cubic niobium carbide (compare: mixture) was studied in BEEF-vdW against the same mixture, where its BEEF-vdW energy relative to the mixture of competing phases equals 19 meV/atom.
MoTeO6 [R-3] (compare: mixture) was studied in BEEF-vdW against the same mixture, where its BEEF-vdW energy relative to the mixture of competing phases equals 73 meV/atom.
rhombohedral InLuSe2 [R-3m] (compare: mixture) was studied in BEEF-vdW against the same mixture, where its BEEF-vdW energy relative to the mixture of competing phases equals -22 meV/atom.
rhombohedral ThCs2B6O12 [R-3] (compare: mixture) was studied in BEEF-vdW against the same mixture (remark: relaxed again to a c axis 9% longer than its try's), where its BEEF-vdW energy relative to the mixture of competing phases equals -10 meV/atom.
Within BEEF-vdW against the same mixture, orthorhombic Si2CN4 [Aea2] (compare: mixture) is found to have a BEEF-vdW energy relative to the mixture of competing phases of 101 meV/atom.
CaRhSi [P4/nmm] (compare: mixture) was studied in BEEF-vdW against the same mixture, where its BEEF-vdW energy relative to the mixture of competing phases equals 16 meV/atom.
Pt2GaPb2 [P-3m1] (compare: mixture) was studied in BEEF-vdW against the same mixture, where its BEEF-vdW energy relative to the mixture of competing phases equals 51 meV/atom.
orthorhombic Mo2BaAs2 [Immm] (compare: mixture) was studied in BEEF-vdW against the same mixture, where its BEEF-vdW energy relative to the mixture of competing phases equals 66 meV/atom.